First-principles data

According to PBEsol on rescaled r2SCAN geometries, a free-standing 1.17 nm thick (110) film of Nb (Im-3m) (5 atomic layers, with 6.4 F atoms/nm² adsorbed in an ordered layer on the top face) (remark: not checked against measurements) has an adsorption energy per F atom (against ½ F2, negative if bound, without zero-point energy) of -4.61 eV.